Relaxed structures from a DFT study of F on N's site at the threading mixed (a+c) dislocation in GaN (P63mc)

They can include metastable forms and reference structures, such as a clean host or a free molecule. Learned potentials proposed many of the starting structures, and made any amorphous part.

The defect in the dipole's cell (FGa336N335), relaxed in r2SCAN:
672
Lattice="19.2073 -19.3712 2.4399 18.9034 19.3712 -3.2153 0 0 10.3674" pbc="T T T"
N 16.956 12.004 -1.853
N 21.708 9.215 -1.77
N 23.341 11.992 -1.781
N 20.174 11.986 -1.74
N 15.588 14.835 -1.709
Ga 13.661 10.186 -1.593
N 18.777 14.772 -1.618
N 21.947 14.76 -1.613
Ga 28.038 7.446 -1.499
Ga 26.448 10.16 -1.364
N 20.659 17.539 -1.391
N 17.492 17.587 -1.36
Ga 16.887 10.12 -1.275
Ga 15.328 12.927 -1.284
Ga 24.911 7.42 -1.196
Ga 23.299 10.155 -1.171
Ga 24.942 12.913 -1.174
Ga 26.619 4.71 -1.121
Ga 18.543 7.353 -1.144
Ga 21.755 7.386 -1.083
Ga 20.114 10.132 -1.14
Ga 18.582 12.897 -1.101
Ga 21.782 12.904 -1.071
Ga 20.333 4.614 -0.918
Ga 23.511 4.643 -0.939
Ga 17.252 15.712 -0.901
Ga 20.402 15.675 -0.897
Ga 28.593 2.077 -0.785
Ga 25.462 1.903 -0.7
Ga 19.13 18.466 -0.657
Ga 35.404 1.062 -0.558
Ga 32.184 1.304 -0.571
Ga 19.14 1.825 -0.632
Ga 22.302 1.863 -0.642
Ga 30.331 -0.537 -0.453
Ga 27.363 -0.828 -0.362
Ga 24.217 -0.895 -0.345
N 7.082 4.637 -0.285
N 32.569 4.793 -0.35
Ga 12.853 0.541 -0.131
Ga 34.172 3.806 -0.077
N 10.356 4.575 -0.124
N 8.855 7.386 -0.088
Ga 9.891 0.843 0.031
Ga 6.746 0.914 0.047
N 10.51 10.188 0.04
Ga 29.483 -3.588 0.097
Ga 3.59 0.925 0.074
N 12.116 7.326 0.192
Ga 16.785 -3.797 0.311
Ga 5.452 3.697 0.268
Ga 8.66 3.666 0.326
N 29.55 4.799 0.281
N 13.717 4.414 0.389
Ga 7.207 6.467 0.44
N 27.975 7.47 0.441
N 13.714 10.192 0.383
Ga 11.93 3.579 0.548
Ga 31.245 -6.244 0.557
Ga 10.427 6.416 0.618
N 15.325 7.294 0.576
N 26.402 10.183 0.58
N 12.2 -4.773 0.726
Ga 31.187 4.1 0.74
N 16.913 10.134 0.691
N 15.371 12.979 0.674
Ga 15.391 -6.585 0.833
N 26.595 4.685 0.822
N 18.562 7.337 0.819
N 24.89 7.416 0.75
Ga 12.073 9.211 0.824
N 20.113 10.138 0.817
N 23.276 10.167 0.779
N 24.894 12.946 0.775
N 10.639 -7.439 0.889
N 17.127 4.511 0.919
Ga 29.6 6.607 0.897
N 21.758 7.376 0.871
N 18.571 12.922 0.858
N 21.75 12.93 0.882
N 20.361 4.584 1.042
N 23.524 4.62 1.012
Ga 13.67 6.296 0.998
Ga 13.665 12.075 1.02
N 17.146 15.733 1.043
Ga 13.838 -9.268 1.079
Ga 28.014 9.273 1.069
N 20.336 15.708 1.056
N 7.55 -7.39 1.243
Ga 13.842 -4.061 1.184
N 33.572 -1.556 1.176
N 28.656 2.003 1.167
Ga 15.263 9.187 1.171
Ga 12.272 -6.584 1.337
N 9.229 -4.668 1.272
N 16.011 1.639 1.344
N 19.168 1.783 1.327
N 22.334 1.833 1.316
N 25.501 1.868 1.259
Ga 26.498 6.528 1.321
Ga 24.876 9.247 1.348
N 19.06 18.5 1.295
Ga 33.394 -3.43 1.412
N 35.393 1.067 1.401
N 32.249 1.343 1.373
Ga 28.192 3.83 1.418
Ga 16.945 6.407 1.395
Ga 18.503 9.204 1.405
Ga 16.923 11.987 1.368
Ga 10.688 -9.241 1.507
N 6.171 -4.61 1.507
N 30.325 -0.542 1.468
Ga 20.185 6.453 1.546
Ga 23.368 6.477 1.521
Ga 21.713 9.225 1.461
Ga 20.157 11.977 1.486
Ga 23.341 11.99 1.453
Ga 15.441 14.798 1.486
N 11.206 -1.987 1.563
N 21.078 -0.965 1.647
N 24.241 -0.928 1.61
N 27.384 -0.866 1.588
Ga 15.606 3.513 1.578
Ga 18.72 14.742 1.614
Ga 21.916 14.745 1.618
N 8.069 -1.851 1.69
N 14.764 -1.364 1.699
N 17.9 -1.056 1.714
Ga 18.808 3.655 1.737
Ga 25.136 3.726 1.681
Ga 9.163 -6.506 1.786
N 4.914 -1.833 1.778
N 12.835 0.569 1.799
Ga 21.996 3.697 1.763
Ga 20.623 17.516 1.836
Ga 10.833 -3.823 1.852
N 23.016 -3.712 1.917
N 26.221 -3.678 1.934
Ga 35.235 -0.789 1.888
N 34.144 3.878 1.855
Ga 17.458 17.541 1.869
N 19.862 -3.749 2.006
Ga 32.12 -0.553 1.999
N 3.608 0.945 2.029
N 6.768 0.939 2.002
N 9.904 0.882 1.982
Ga 23.971 0.945 2.032
Ga 27.162 1.018 1.979
N 23.077 -14.723 2.131
N 24.799 -6.464 2.132
Ga 7.776 -3.709 2.143
N 29.516 -3.592 2.075
Ga 17.67 0.832 2.095
Ga 20.806 0.91 2.066
Ga 30.363 1.485 2.056
N 19.915 -14.706 2.212
N 24.824 -11.973 2.239
N 23.259 -9.227 2.242
N 21.61 -6.487 2.17
N 28.034 -6.415 2.246
N 16.763 -3.881 2.248
Ga 14.656 0.579 2.243
Ga 33.857 2.031 2.181
N 5.472 3.718 2.226
N 21.63 -11.976 2.271
N 26.474 -9.208 2.281
Ga 4.651 -3.691 2.273
Ga 25.88 -1.799 2.344
Ga 29.059 -1.699 2.319
N 8.689 3.698 2.289
N 16.788 -14.647 2.416
N 18.473 -11.963 2.444
N 20.085 -9.245 2.355
N 18.464 -6.536 2.365
Ga 19.552 -1.883 2.426
Ga 22.713 -1.842 2.361
Ga 12.882 -1.4 2.403
Ga 9.714 -1.002 2.388
N 7.223 6.479 2.399
Ga 16.391 -2.033 2.526
Ga 3.374 -0.919 2.517
Ga 6.537 -0.929 2.463
N 11.965 3.598 2.507
Ga 19.641 -18.433 2.569
N 16.93 -9.253 2.623
N 31.324 -6.304 2.55
Ga 24.651 -4.589 2.627
N 31.064 3.759 2.55
N 10.462 6.429 2.585
Ga 21.488 -15.674 2.744
Ga 21.48 -4.623 2.669
Ga 27.904 -4.515 2.709
Ga 11.569 1.703 2.71
Ga 8.395 1.819 2.726
Ga 5.227 1.852 2.724
N 15.332 -11.93 2.768
Ga 23.226 -7.372 2.819
Ga 26.426 -7.335 2.85
N 15.332 -6.557 2.771
Ga 18.381 -4.682 2.849
Ga 2.067 1.856 2.763
N 29.541 6.537 2.835
N 12.112 9.197 2.798
Ga 18.358 -15.643 2.873
Ga 23.223 -12.905 2.852
Ga 21.691 -10.149 2.931
Ga 24.866 -10.128 2.889
Ga 20.079 -7.408 2.941
Ga 7.102 4.611 2.938
Ga 32.669 4.69 2.902
Ga 20.066 -12.906 2.954
Ga 28.074 -10.119 2.996
N 13.78 -9.238 3.019
Ga 29.666 -7.281 3.038
N 13.722 -3.777 3.002
N 13.734 6.302 2.977
N 27.965 9.241 3.01
N 13.704 12.081 2.996
Ga 18.547 -10.156 3.122
Ga 10.363 4.534 3.089
Ga 8.841 7.37 3.129
N 15.299 9.183 3.144
Ga 16.938 -12.873 3.198
N 12.198 -11.893 3.215
Ga 16.961 -7.436 3.234
Ga 31.235 -4.437 3.187
N 12.208 -6.526 3.277
Ga 15.312 -4.718 3.326
N 33.122 -3.53 3.281
N 26.445 6.482 3.265
N 24.848 9.23 3.295
Ga 10.463 10.175 3.253
N 16.939 12.014 3.339
N 10.63 -9.207 3.448
N 28.098 3.734 3.358
N 16.973 6.387 3.361
Ga 12.076 7.305 3.402
N 18.516 9.205 3.368
N 21.706 9.217 3.415
N 20.165 11.991 3.444
N 23.336 11.995 3.403
Ga 15.409 -10.137 3.457
N 15.538 3.524 3.515
Ga 29.694 4.743 3.53
N 20.175 6.431 3.504
N 23.334 6.446 3.472
N 15.433 14.883 3.457
Ga 13.828 -12.791 3.616
N 25.069 3.675 3.628
Ga 13.755 4.424 3.626
Ga 13.661 10.185 3.595
N 18.73 14.778 3.571
N 21.93 14.764 3.571
Ga 13.834 -7.442 3.674
N 9.101 -6.463 3.729
N 18.765 3.625 3.695
N 21.944 3.656 3.717
Ga 28.037 7.446 3.685
N 10.734 -3.738 3.787
N 35.125 -0.809 3.817
Ga 15.288 7.302 3.786
Ga 26.447 10.16 3.82
N 20.645 17.54 3.79
N 17.471 17.579 3.822
Ga 12.26 -10.104 3.879
N 32.109 -0.586 3.92
N 27.089 0.965 3.94
Ga 16.879 10.128 3.903
Ga 15.313 12.98 3.869
Ga 12.348 -4.727 3.973
N 17.619 0.791 4.045
N 20.749 0.862 4.02
N 23.904 0.894 3.988
N 30.301 1.337 3.994
Ga 18.541 7.356 4.039
Ga 24.91 7.421 3.988
Ga 20.11 10.135 4.042
Ga 23.297 10.157 4.012
Ga 24.94 12.914 4.01
Ga 10.705 -7.416 4.134
N 7.704 -3.659 4.088
N 33.844 2.092 4.128
Ga 17.08 4.562 4.131
Ga 26.618 4.709 4.064
Ga 21.754 7.388 4.1
Ga 18.569 12.903 4.081
Ga 21.776 12.907 4.112
N 4.587 -3.651 4.224
N 14.618 0.551 4.176
Ga 23.509 4.644 4.244
Ga 17.142 15.705 4.227
N 22.653 -1.892 4.315
N 25.817 -1.852 4.298
N 28.969 -1.773 4.274
N 12.825 -1.324 4.339
N 9.651 -0.95 4.347
Ga 20.332 4.615 4.266
Ga 20.374 15.677 4.276
N 19.496 -1.937 4.381
Ga 33.478 -1.76 4.358
N 6.472 -0.883 4.418
Ga 28.594 2.072 4.402
N 19.65 -18.409 4.525
Ga 7.575 -7.388 4.484
Ga 9.257 -4.692 4.516
N 16.385 -2.113 4.477
N 3.311 -0.879 4.469
Ga 22.3 1.864 4.542
Ga 25.46 1.903 4.483
Ga 19.107 18.458 4.525
N 21.417 -4.666 4.62
N 24.595 -4.629 4.584
Ga 35.349 0.992 4.626
Ga 32.209 1.253 4.635
Ga 15.986 1.717 4.566
Ga 19.139 1.826 4.551
N 21.499 -15.656 4.697
Ga 6.16 -4.624 4.743
N 27.823 -4.571 4.671
Ga 30.312 -0.544 4.723
N 11.504 1.786 4.667
N 2.008 1.891 4.716
N 5.176 1.89 4.678
N 8.351 1.865 4.682
N 18.352 -15.623 4.821
N 23.225 -12.894 4.806
N 24.861 -10.133 4.845
N 23.194 -7.394 4.772
N 26.41 -7.363 4.811
N 18.298 -4.741 4.793
Ga 11.153 -2.071 4.797
Ga 24.21 -0.894 4.839
Ga 27.351 -0.828 4.82
N 32.567 4.784 4.836
N 20.052 -12.895 4.902
N 21.67 -10.152 4.881
N 20.028 -7.431 4.888
Ga 8.035 -1.883 4.917
Ga 14.734 -1.282 4.937
Ga 17.879 -0.994 4.936
Ga 21.051 -0.926 4.874
N 7.079 4.633 4.898
N 28.085 -10.135 4.96
N 29.663 -7.338 5.009
Ga 4.882 -1.853 5.007
N 16.906 -12.855 5.139
N 18.507 -10.159 5.067
N 31.078 -4.484 5.066
Ga 22.983 -3.681 5.145
Ga 12.852 0.541 5.053
Ga 34.17 3.79 5.104
N 10.355 4.574 5.06
N 8.849 7.376 5.095
N 16.889 -7.47 5.176
Ga 19.846 -3.71 5.239
Ga 26.165 -3.648 5.153
Ga 9.889 0.843 5.215
Ga 6.742 0.913 5.231
N 10.491 10.162 5.223
Ga 18.128 -17.476 5.3
N 15.192 -4.811 5.263
Ga 29.389 -3.588 5.312
Ga 3.581 0.922 5.258
Ga 23.112 -14.749 5.361
N 15.35 -10.158 5.398
Ga 21.608 -6.462 5.403
Ga 24.778 -6.439 5.358
N 12.117 7.324 5.376
Ga 19.964 -14.742 5.45
Ga 21.659 -11.987 5.505
Ga 24.833 -11.982 5.466
Ga 23.264 -9.218 5.472
Ga 26.457 -9.204 5.504
Ga 27.99 -6.397 5.461
Ga 16.783 -3.797 5.495
Ga 5.448 3.695 5.452
Ga 8.658 3.665 5.51
N 29.552 4.794 5.468
N 13.758 -12.841 5.555
Ga 20.111 -9.236 5.592
N 13.758 -7.479 5.614
Ga 18.485 -6.508 5.607
N 13.717 4.413 5.574
Ga 7.203 6.461 5.624
N 27.977 7.467 5.625
N 13.719 10.199 5.57
Ga 16.861 -14.695 5.658
Ga 18.524 -11.98 5.684
Ga 11.929 3.579 5.732
N 12.197 -10.137 5.819
Ga 31.199 -6.319 5.782
Ga 10.426 6.415 5.802
N 15.325 7.295 5.76
N 26.403 10.181 5.764
Ga 16.977 -9.263 5.865
N 12.199 -4.773 5.91
Ga 31.187 4.082 5.925
N 24.89 7.415 5.934
N 16.91 10.137 5.872
N 15.371 13.033 5.86
Ga 15.396 -11.967 6.011
Ga 15.39 -6.585 6.017
N 26.596 4.683 6.006
N 18.561 7.339 6.003
Ga 12.071 9.212 6.005
N 20.113 10.137 6
N 23.277 10.165 5.963
N 18.577 12.926 6.045
N 24.896 12.945 5.958
N 10.638 -7.438 6.073
N 17.126 4.512 6.102
Ga 29.602 6.602 6.081
N 21.758 7.376 6.054
N 21.754 12.929 6.066
N 20.361 4.585 6.226
N 23.523 4.62 6.196
Ga 13.67 6.296 6.182
Ga 13.645 12.09 6.199
N 20.373 15.716 6.233
N 17.237 15.756 6.199
Ga 13.837 -9.268 6.263
N 33.494 -1.747 6.337
Ga 28.015 9.271 6.252
N 7.548 -7.389 6.427
Ga 13.84 -4.06 6.369
N 25.497 1.869 6.442
N 28.653 1.995 6.353
Ga 15.26 9.188 6.356
Ga 12.266 -11.931 6.458
Ga 12.271 -6.584 6.521
N 9.226 -4.668 6.456
N 16.011 1.64 6.528
N 19.167 1.783 6.51
N 22.331 1.833 6.499
Ga 26.5 6.526 6.505
Ga 24.877 9.246 6.532
Ga 16.932 11.977 6.547
N 19.091 18.51 6.479
Ga 32.902 -3.645 6.562
N 35.364 1.031 6.576
N 32.249 1.308 6.57
Ga 28.194 3.824 6.602
Ga 16.945 6.408 6.579
Ga 18.504 9.204 6.589
Ga 21.714 9.224 6.644
Ga 23.344 11.988 6.636
Ga 10.687 -9.24 6.691
N 6.165 -4.609 6.691
N 11.204 -1.986 6.747
N 30.309 -0.56 6.65
Ga 20.185 6.453 6.73
Ga 23.368 6.476 6.705
Ga 20.163 11.973 6.67
Ga 15.714 14.74 6.741
N 21.074 -0.964 6.831
N 24.233 -0.927 6.794
N 27.367 -0.864 6.77
Ga 15.605 3.513 6.762
Ga 18.784 14.749 6.784
Ga 21.937 14.744 6.8
N 8.065 -1.851 6.874
N 14.762 -1.365 6.883
N 17.898 -1.056 6.897
Ga 18.808 3.655 6.92
Ga 21.995 3.697 6.947
Ga 25.136 3.726 6.865
Ga 9.162 -6.505 6.969
Ga 10.831 -3.823 7.035
N 4.907 -1.832 6.961
Ga 35.15 -0.858 6.999
N 12.834 0.57 6.982
N 34.144 3.864 7.037
Ga 20.644 17.52 7.019
Ga 17.497 17.565 7.045
N 23.004 -3.713 7.1
N 26.187 -3.682 7.115
Ga 32.125 -0.626 7.131
N 18.059 -17.448 7.249
N 19.857 -3.749 7.19
N 3.603 0.944 7.212
N 6.765 0.939 7.185
N 9.903 0.882 7.166
Ga 23.968 0.945 7.216
Ga 27.154 1.018 7.164
Ga 30.357 1.434 7.227
N 23.071 -14.727 7.315
N 24.789 -6.467 7.316
Ga 7.772 -3.709 7.326
N 29.391 -3.587 7.258
Ga 17.669 0.832 7.279
Ga 20.804 0.91 7.25
N 19.905 -14.716 7.398
N 24.82 -11.978 7.423
N 23.255 -9.231 7.426
N 21.605 -6.489 7.354
N 28.015 -6.427 7.428
N 16.761 -3.881 7.431
Ga 14.655 0.579 7.427
Ga 33.852 2.013 7.364
N 5.471 3.718 7.41
N 21.625 -11.981 7.455
N 20.083 -9.247 7.539
N 26.467 -9.217 7.465
N 18.462 -6.538 7.549
Ga 4.641 -3.691 7.455
Ga 22.707 -1.842 7.546
Ga 25.869 -1.802 7.527
Ga 29.031 -1.698 7.512
N 8.688 3.699 7.472
N 16.784 -14.653 7.599
N 18.471 -11.966 7.628
Ga 19.549 -1.883 7.61
Ga 12.881 -1.399 7.587
Ga 9.713 -1.002 7.571
Ga 6.533 -0.929 7.646
N 7.224 6.481 7.584
N 31.257 -6.399 7.75
Ga 16.389 -2.034 7.71
Ga 3.366 -0.92 7.698
N 11.964 3.599 7.69
N 31.073 3.76 7.738
Ga 19.624 -18.443 7.755
N 16.929 -9.255 7.807
Ga 24.633 -4.592 7.813
N 10.462 6.43 7.768
Ga 21.482 -15.679 7.928
Ga 21.472 -4.624 7.854
Ga 27.85 -4.529 7.907
Ga 11.568 1.704 7.893
Ga 8.393 1.82 7.91
Ga 2.06 1.853 7.945
Ga 5.224 1.852 7.907
Ga 23.219 -12.909 8.036
N 15.331 -11.934 7.952
Ga 23.219 -7.376 8.003
Ga 26.414 -7.344 8.032
N 15.331 -6.558 7.955
Ga 18.378 -4.683 8.033
N 29.543 6.537 8.019
N 12.113 9.2 7.979
Ga 18.344 -15.663 8.056
Ga 20.061 -12.913 8.138
Ga 21.688 -10.153 8.115
Ga 24.86 -10.133 8.073
Ga 20.077 -7.41 8.125
Ga 31.181 -4.433 8.138
Ga 7.102 4.612 8.122
Ga 32.674 4.691 8.081
Ga 28.064 -10.135 8.182
N 13.78 -9.24 8.202
Ga 29.632 -7.319 8.245
N 13.722 -3.777 8.186
N 13.734 6.303 8.16
N 27.966 9.24 8.193
N 13.72 12.085 8.174
Ga 18.545 -10.159 8.306
Ga 10.362 4.535 8.273
Ga 8.843 7.374 8.314
N 15.301 9.184 8.329
Ga 16.936 -12.879 8.382
N 12.198 -11.896 8.399
Ga 16.96 -7.438 8.418
N 26.446 6.482 8.449
Ga 10.472 10.188 8.44
N 12.209 -6.528 8.46
Ga 15.312 -4.719 8.51
N 28.1 3.735 8.541
N 16.974 6.387 8.545
N 24.849 9.229 8.478
Ga 15.408 -10.14 8.64
N 10.631 -9.208 8.631
Ga 12.076 7.307 8.585
N 18.521 9.201 8.55
N 15.538 3.524 8.698
Ga 29.698 4.742 8.71
N 20.176 6.43 8.687
N 23.335 6.445 8.656
Ga 13.827 -12.798 8.798
N 25.071 3.674 8.812
Ga 13.755 4.425 8.81
Ga 13.834 -7.444 8.857
N 9.102 -6.464 8.912
N 18.765 3.624 8.879
N 21.945 3.655 8.901
N 10.736 -3.738 8.97
F 33.69 -3.167 8.959
N 35.229 -0.709 8.96
Ga 15.288 7.301 8.97
Ga 12.26 -10.107 9.063
N 32.116 -0.566 9.068
N 27.092 0.965 9.125
Ga 12.349 -4.728 9.156
N 17.62 0.791 9.228
N 20.751 0.862 9.204
N 23.906 0.894 9.172
N 30.295 1.337 9.17
Ga 10.706 -7.418 9.317
N 7.709 -3.659 9.271
N 33.852 2.102 9.318
Ga 17.08 4.561 9.315
N 4.6 -3.65 9.405
N 14.619 0.551 9.36
N 22.658 -1.892 9.5
N 25.828 -1.852 9.484
N 28.99 -1.762 9.466
N 12.827 -1.324 9.522
N 9.654 -0.95 9.53
N 19.498 -1.937 9.565
N 6.478 -0.882 9.601
N 19.642 -18.416 9.709
Ga 7.577 -7.389 9.668
Ga 9.26 -4.693 9.7
N 16.387 -2.112 9.66
Ga 33.626 -1.377 9.674
N 3.325 -0.876 9.652
Ga 15.987 1.717 9.75
N 21.423 -4.665 9.805
N 24.609 -4.625 9.772
N 21.496 -15.658 9.881
Ga 6.168 -4.625 9.927
N 27.861 -4.56 9.875
N 11.505 1.787 9.851
N 2.021 1.897 9.898
N 5.183 1.892 9.861
N 8.354 1.867 9.866
N 18.346 -15.636 10.002
N 23.225 -12.894 9.99
N 24.864 -10.131 10.03
N 23.197 -7.393 9.957
N 26.417 -7.358 9.995
N 18.301 -4.74 9.977
Ga 11.155 -2.072 9.981
N 20.051 -12.899 10.086
N 21.67 -10.153 10.065
N 28.09 -10.129 10.147
N 20.03 -7.431 10.072
N 31.197 -4.432 10.121
Ga 8.039 -1.883 10.101
Ga 14.735 -1.281 10.12
Ga 17.881 -0.994 10.119
Ga 21.054 -0.927 10.058
N 29.679 -7.319 10.216
Ga 4.891 -1.853 10.19
N 16.906 -12.86 10.323
N 18.508 -10.161 10.25
Ga 22.992 -3.681 10.329
Ga 26.187 -3.644 10.342
N 16.891 -7.47 10.36
N 15.194 -4.811 10.447
Ga 19.849 -3.709 10.423
Ga 18.108 -17.496 10.468
Ga 23.11 -14.75 10.545
Ga 24.783 -6.437 10.542
Ga 19.959 -14.749 10.631
Ga 24.834 -11.98 10.65
N 15.351 -10.158 10.581
Ga 21.61 -6.462 10.587
Ga 28 -6.39 10.649
N 13.761 -12.84 10.737
Ga 21.658 -11.988 10.688
Ga 23.266 -9.217 10.656
Ga 26.461 -9.199 10.688
Ga 16.86 -14.702 10.839
Ga 20.112 -9.237 10.776
N 13.759 -7.479 10.797
Ga 18.486 -6.508 10.79
Ga 18.524 -11.982 10.867
N 12.198 -10.137 11.002
Ga 16.979 -9.263 11.048
Ga 15.398 -11.967 11.193
Ga 12.268 -11.932 11.641
N 18.095 -17.415 12.423
